Computed values

the gas-phase dissociative ionization e⁻ + Si(OMe)3(acac) → Si(OMe)3⁺ + acac + 2 e⁻, acac: acetylacetonato by B2GP-PLYP-D3(BJ)//ωB97X-D3(BJ) (remark: not checked against measurements) -> thermochemical threshold energy at 0 K 10.42 eV
gas-phase dissociative ionization e⁻ + LaEt2(OH) → LaEt(OH)⁺ (rearranged) + C2H5 + 2 e⁻ by PBE0-D3(BJ)//ωB97X-D3(BJ) (remark: not checked against measurements) -> thermochemical threshold energy at 0 K 7.22 eV
gas-phase dissociative electron attachment e⁻ + ScCp2(SiH3) → ScCp2⁻ + SiH3 by ωB97M-V//ωB97X-D3(BJ) (remark: not checked against measurements; a ground state's spin is unsure) -> thermochemical threshold energy at 0 K 2.61 eV
gas-phase dissociative ionization e⁻ + MgCp(iPr) → MgCp⁺ + iPr + 2 e⁻ by ωB97M-V//ωB97X-D3(BJ) (remark: not checked against measurements) -> thermochemical threshold energy at 0 K 8.74 eV
gas-phase ion-pair formation e⁻ + GaCp3 → GaCp2⁺ + Cp⁻ + e⁻ by B2GP-PLYP-D3(BJ)//ωB97X-D3(BJ) (remark: not checked against measurements) -> thermochemical threshold energy at 0 K 6.59 eV
CHF$_2$CF$_2$CHF⁺ formation from gas-phase CHF$_2$CF$_2$CHF$_2$ (e⁻ + CHF$_2$CF$_2$CHF$_2$ → CHF$_2$CF$_2$CHF⁺ + F + 2e⁻), parent molecule: 1,1,2,2,3,3-hexafluoropropane by CCSD(T)//ωB97X-D3(BJ) -> thermochemical threshold energy at 0 K 14.26 eV
gas-phase dissociative ionization e⁻ + MnCp(CO)2(PH3) → MnCp(CO)2⁺ + PH3 + 2 e⁻ by PBE0-D3(BJ)//ωB97X-D3(BJ) (remark: not checked against measurements; the double hybrid and the other functionals disagree; a ground state's spin is unsure) -> thermochemical threshold energy at 0 K 8.19 eV
the gas-phase dissociative electron attachment e⁻ + ZnCl2(NHMe2) → ZnCl(NHMe2) + Cl⁻ by CCSD(T)//ωB97X-D3(BJ) (remark: not checked against measurements) -> thermochemical threshold energy at 0 K 1.21 eV